At the GGA-PBEsol level, orthorhombic CaTiO3 (No. 62) shows an incompressibility of 186 GPa. Experimentally, CaTiO3 (Pnma) has a bulk modulus of 177 GPa (perovskite, adiabatic aggregate value).
According to r²SCAN, SrNi2Pt3 (P6/mmm) has an incompressibility of 154 GPa.
According to r²SCAN+U, CaCu3O4 (calcium copper oxide) (No. 223) has an incompressibility of 166 GPa.
According to r²SCAN, Pt3Ga2Si4 (platinum gallium silicide) (No. 139) has an incompressibility of 156 GPa.
At the r²SCAN+rVV10 level, Rb2GaSb2 (rubidium gallium antimonide) (No. 62) shows an incompressibility of 16 GPa.
According to r²SCAN+rVV10, NaSbN2 (No. 122) has an incompressibility of 73 GPa.
At the r²SCAN level, Ti2V3CrB2C4 (No. 59) shows an incompressibility of 290 GPa.
According to r²SCAN, intermetallic Ni3Sn2 (No. 62) has an incompressibility of 147 GPa.
According to r²SCAN, intermetallic Zr6PtCd (No. 200) has an incompressibility of 117 GPa.
At the r²SCAN level, Sc2AsTe (R-3m) shows an incompressibility of 78 GPa.
At the r²SCAN+U level, FeGa(AsO4)2 (No. 82) shows an incompressibility of 21 GPa.
According to r²SCAN, CsBa2LaPt2Zn2C12 (No. 164) has an incompressibility of 103 GPa.
According to r²SCAN+rVV10, ReO2(AsO4) (No. 2) has an incompressibility of 35 GPa.
According to r²SCAN, Hf4Nb4TlSi8Sb4Te4 (Cmmm) has an incompressibility of 64 GPa.
According to r²SCAN+U+rVV10, LiCrF6 (lithium chromium fluoride) (No. 2) has an incompressibility of 17 GPa.
At the r²SCAN+rVV10 level, ordered Mg0.8Cd0.2S (No. 194) shows an incompressibility of 82 GPa.